Calculated properties

We ran r2SCAN on the InAl$_2$N$_3$ (010) surface (Imm2) (t$_{film}$ = 14.6 Å) and found that its surface energy is 2.37 J/m2.